[r2SCAN] La2Ir5B4 (space group Fmmm, No. 69): field gradient Vzz (La) = -19.7 ×10²¹ V/m², field gradient's asymmetry (La) = 0.98, quadrupole coupling size (La) = 98.3 MHz, highest NQR line (La) = 18.9 MHz, field gradient Vzz (B) = 0.68 ×10²¹ V/m², field gradient's asymmetry (B) = 0.64